Computed values

1. ZnMg2Tl3F9 (space group P-3m1): r2SCAN mean Bader basin volume (Tl) 23.5 Å³, mean Bader basin volume (Mg) 4.7 Å³, mean Bader basin volume (Zn) 8.6 Å³, mean Bader basin volume (F) 13.0 Å³
2. La2BaSe4 (space group Cmcm): r²SCAN+rVV10 mean Bader basin volume (Ba) 28.1 Å³, mean Bader basin volume (La) 22.2 Å³, mean Bader basin volume (Se) 38.6 Å³
3. InCuPdLa (space group R3m): r2SCAN mean Bader basin volume (La) 23.0 Å³, mean Bader basin volume (Pd) 23.6 Å³, mean Bader basin volume (Cu) 18.3 Å³, mean Bader basin volume (In) 22.6 Å³
4. Pt3Th7 (space group P63mc): r2SCAN mean Bader basin volume (Th) 27.8 Å³, mean Bader basin volume (Pt) 29.6 Å³
5. La2IrZn3Ga4 (space group P-4m2): r2SCAN mean Bader basin volume (La) 22.4 Å³, mean Bader basin volume (Ir) 24.5 Å³, mean Bader basin volume (Zn) 16.9 Å³, mean Bader basin volume (Ga) 18.3 Å³
6. Pt2Mg3Ca (space group C2/m): r2SCAN mean Bader basin volume (Ca) 15.1 Å³, mean Bader basin volume (Mg) 7.0 Å³, mean Bader basin volume (Pt) 43.8 Å³
7. Zn2Pd2Ca (space group I4/mmm): r2SCAN mean Bader basin volume (Ca) 14.2 Å³, mean Bader basin volume (Pd) 21.7 Å³, mean Bader basin volume (Zn) 16.9 Å³
8. YI2F (space group Immm): r²SCAN+rVV10 mean Bader basin volume (Y) 14.7 Å³, mean Bader basin volume (I) 51.4 Å³, mean Bader basin volume (F) 17.5 Å³
9. C10H5ClO3 (space group P-1): r²SCAN+rVV10 mean Bader basin volume (C) 9.0 Å³, mean Bader basin volume (H) 5.9 Å³, mean Bader basin volume (O) 16.9 Å³, mean Bader basin volume (Cl) 28.9 Å³
10. Nb2Hf2Pb4O13 (space group P1): r2SCAN mean Bader basin volume (Pb) 22.8 Å³, mean Bader basin volume (Hf) 9.9 Å³, mean Bader basin volume (Nb) 9.1 Å³, mean Bader basin volume (O) 13.9 Å³
11. Sr2YIrO6 (space group P21/c): r2SCAN mean Bader basin volume (Sr) 16.5 Å³, mean Bader basin volume (Y) 11.8 Å³, mean Bader basin volume (Ir) 11.1 Å³, mean Bader basin volume (O) 13.6 Å³
12. Bi5SrO9 (space group P1): r²SCAN+rVV10 mean Bader basin volume (Sr) 16.9 Å³, mean Bader basin volume (Bi) 19.8 Å³, mean Bader basin volume (O) 15.6 Å³
13. double perovskite IrLuSr2O6: r2SCAN mean Bader basin volume (Sr) 16.3 Å³, mean Bader basin volume (Lu) 11.2 Å³, mean Bader basin volume (Ir) 11.1 Å³, mean Bader basin volume (O) 13.2 Å³
14. La3Te2S (space group P-3m1): r²SCAN+rVV10 mean Bader basin volume (La) 24.2 Å³, mean Bader basin volume (Te) 41.4 Å³, mean Bader basin volume (S) 29.1 Å³
15. RuYb (space group Pm-3m): r2SCAN mean Bader basin volume (Yb) 14.2 Å³, mean Bader basin volume (Ru) 22.8 Å³
16. Mg2TlNaF6 (space group P4/mmm): r2SCAN mean Bader basin volume (Na) 9.6 Å³, mean Bader basin volume (Tl) 23.1 Å³, mean Bader basin volume (Mg) 4.4 Å³, mean Bader basin volume (F) 14.2 Å³
17. Ag13Pd3 (space group Amm2): r2SCAN mean Bader basin volume (Pd) 17.3 Å³, mean Bader basin volume (Ag) 16.6 Å³
18. PdMn4Hf5 (space group P4/mmm): r2SCAN mean Bader basin volume (Hf) 15.4 Å³, mean Bader basin volume (Mn) 18.1 Å³, mean Bader basin volume (Pd) 21.0 Å³
19. NiSO4 (space group P21/m): r²SCAN+U+rVV10 mean Bader basin volume (Ni) 9.7 Å³, mean Bader basin volume (S) 3.5 Å³, mean Bader basin volume (O) 13.8 Å³
20. C22H20CuN4O6 (space group P-1): r²SCAN+rVV10 mean Bader basin volume (N) 13.9 Å³, mean Bader basin volume (H) 6.0 Å³, mean Bader basin volume (Cu) 12.1 Å³, mean Bader basin volume (C) 9.5 Å³, mean Bader basin volume (O) 15.8 Å³
21. HfSc3C2Se2 (space group P3m1): r2SCAN mean Bader basin volume (Sc) 10.1 Å³, mean Bader basin volume (Hf) 12.6 Å³, mean Bader basin volume (C) 17.8 Å³, mean Bader basin volume (Se) 25.6 Å³
22. ZnIr3Cr2 (space group P4/mmm): r2SCAN mean Bader basin volume (Cr) 9.2 Å³, mean Bader basin volume (Ir) 17.6 Å³, mean Bader basin volume (Zn) 10.2 Å³
23. Na2ZrBr6 (space group P-31m): r²SCAN+rVV10 mean Bader basin volume (Na) 9.3 Å³, mean Bader basin volume (Zr) 12.7 Å³, mean Bader basin volume (Br) 39.7 Å³
24. CrCuCs2S4 (space group C2/c): r²SCAN+rVV10 mean Bader basin volume (Cs) 36.5 Å³, mean Bader basin volume (Cu) 13.0 Å³, mean Bader basin volume (Cr) 9.8 Å³, mean Bader basin volume (S) 31.3 Å³
25. ScKS4 (space group P4/nbm): r2SCAN mean Bader basin volume (K) 21.0 Å³, mean Bader basin volume (Sc) 10.3 Å³, mean Bader basin volume (S) 24.3 Å³
26. Cu2K3HP4O14 (space group P-1): r²SCAN+U mean Bader basin volume (K) 18.9 Å³, mean Bader basin volume (Cu) 10.8 Å³, mean Bader basin volume (H) 1.1 Å³, mean Bader basin volume (P) 2.9 Å³, mean Bader basin volume (O) 16.0 Å³
27. Co2Zr3Ge3 (space group Cmcm): r2SCAN mean Bader basin volume (Zr) 15.2 Å³, mean Bader basin volume (Co) 14.0 Å³, mean Bader basin volume (Ge) 19.2 Å³
28. LaNi4In (space group F-43m): r2SCAN mean Bader basin volume (La) 18.6 Å³, mean Bader basin volume (Ni) 13.6 Å³, mean Bader basin volume (In) 17.9 Å³
29. SrPdCu (space group Imma): r2SCAN mean Bader basin volume (Sr) 17.9 Å³, mean Bader basin volume (Pd) 22.8 Å³, mean Bader basin volume (Cu) 17.6 Å³
30. MoNi2Rh (space group I-4m2): r2SCAN mean Bader basin volume (Mo) 12.9 Å³, mean Bader basin volume (Ni) 11.0 Å³, mean Bader basin volume (Rh) 14.9 Å³
31. ZnTiTeO6 (space group P-31c): r2SCAN mean Bader basin volume (Zn) 9.4 Å³, mean Bader basin volume (Ti) 6.8 Å³, mean Bader basin volume (Te) 8.4 Å³, mean Bader basin volume (O) 12.6 Å³
32. Zn6TiMg (space group P4/mmm): r2SCAN mean Bader basin volume (Mg) 5.7 Å³, mean Bader basin volume (Ti) 11.3 Å³, mean Bader basin volume (Zn) 17.3 Å³